HSE06 run on C8H8N2Se in P21/c finished: calculated Eg (direct) = 3.91 eV, calculated Eg (with SOC) = 3.82 eV
r²SCAN run on Ca₂MgIr₂In₃ in Cm, #8 finished: real part of the dielectric function at 633 nm = -3.8, imaginary permittivity ε″ at 633 nm = 14
r2SCAN+rVV10 run on CuAl₂Cl₈ in P2₁/c, #14 finished: m*_DOS,h = 8.8 mₑ, effective density of states at the valence band edge at 300 K = 6.5e+20 per cm³, energy separation to the next valence band of the same spin = 0.00 eV, absolute VBM↑–VBM↓ separation = 0.02 eV
r²SCAN run on Ca₂Pd₄ZnSi₃ in P-4m2, #115 finished: worst-axis ρ0λ = 21.1 ×10⁻¹⁶ Ω m²